Ti2CN [P4/mmm] | r2SCAN meta-GGA | bulk modulus: 282 GPa
tetragonal yttrium oxytelluride (Y₂O₂Te) [I4/mmm], (001) surface | r2SCAN meta-GGA (remark: may be polar) | surface energy: 1.63 J/m²